Simulation summary

PET-MAD-S 1.6 (machine-learned potential) predicts that GaInLa (P3m1, #156) has a bulk modulus of 66 GPa.
GGA-PBEsol predicts that GaZnZr (F-43m, #216) has a bulk modulus of 106 GPa.
PET-OMAD-S (machine-learned potential) gives Zn3Hg2S2Te3 (R3m, #160) a bulk modulus of 51 GPa.
GGA-PBEsol predicts that Ti4CN3 (Pmmm, #47) has a bulk modulus of 293 GPa.
PET-OMat-S (machine-learned potential) gives LiCuIn2Te3Se (Cm) a bulk modulus of 34 GPa.
GGA-PBEsol predicts that Ni2AlCu3 (P3m1, #156) has a bulk modulus of 168 GPa.
GGA-PBEsol gives PdZn7 (Fm-3m) a bulk modulus of 115 GPa.
HISS gives AlMgSr2 (P4mm, #99) a bulk modulus of 22 GPa.
GGA-PBEsol gives VTiC (Cm, #8) a bulk modulus of 222 GPa.
GGA-PBEsol gives TiIrSi2 (Pmc21) a bulk modulus of 188 GPa.
GGA-PBEsol gives Ag5Co (P4/mmm, #123) a bulk modulus of 131 GPa.
GGA-PBEsol gives TiZrO2 (P321, #150) a bulk modulus of 223 GPa.